r2SCAN meta-GGA predicts that Pd$_{2}$SrZn$_{4}$ (Pnma) has a net magnetic moment μ of 0.0 μB per atom. HSE06 hybrid DFT predicts that HfO$_{3}$Zn (R3c) has a net magnetic moment μ of 0.0 μB per atom. r2SCAN meta-GGA gives ScSnZr (P4/nmm) a net magnetic moment μ of 0.0 μB per atom. r2SCAN+rVV10 gives Hf$_{3}$Sn (I4/mmm) a net magnetic moment μ of 0.0 μB per atom. r2SCAN+rVV10 predicts that Tb2SbSe (Pmmn) (remark: 4f moments left out) has a net magnetic moment μ of 0.0 μB per atom. r2SCAN meta-GGA gives Co$_{5}$Fe$_{2}$ (C2/m) a net magnetic moment μ of 2.2 μB per atom. r2SCAN meta-GGA predicts that La$_{4}$O$_{12}$Zr$_{3}$ (R$\bar{3}$) has a net magnetic moment μ of 0.0 μB per atom. r2SCAN meta-GGA predicts that Zn3Al2Te6 (C2) has a net magnetic moment μ of 0.0 μB per atom. r2SCAN meta-GGA predicts that Bi$_{2}$Ca$_{3}$Pd (Pnma) has a net magnetic moment μ of 0.0 μB per atom. r2SCAN meta-GGA gives LuRu$_{2}$Sc (Fm$\bar{3}$m) a net magnetic moment μ of 0.0 μB per atom. r2SCAN meta-GGA predicts that cubic Laves phase Co$_{2}$Zr has a net magnetic moment μ of 0.7 μB per atom. r2SCAN meta-GGA predicts that Sc3Mg3In2 (Pm) has a net magnetic moment μ of 0.0 μB per atom. r2SCAN meta-GGA gives B$_{4}$CY$_{2}$ (Pbam) a net magnetic moment μ of 0.0 μB per atom. r2SCAN meta-GGA gives Ba$_{2}$O$_{3}$Pt (Immm) a net magnetic moment μ of 0.0 μB per atom. r2SCAN meta-GGA predicts that barium selenate (I4$_{1}$/a) has a net magnetic moment μ of 0.0 μB per atom. r2SCAN meta-GGA predicts that Cd$_{4}$Sn$_{2}$Sr (Cmmm) has a net magnetic moment μ of 0.0 μB per atom.